Simulation summary

crystal, space group, system, method, remark, result
MgAgCuIn, "F-43m, no. 216", "(110) surface, 6.9-Å-thick slab", hybrid DFT (HSE06), "doubtful: the cells may differ in a second way, such as a distortion that only some of them made, so their differences needn't come from the stated change", work function Φ 4.32 eV
Pb4CdSe2STe2, "Cm, no. 8", -, SevenNet-0 (machine-learned potential), -, transverse acoustic velocity v_T in polycrystalline form 1.213 km/s; elastic Debye temperature θ_D 131.2 K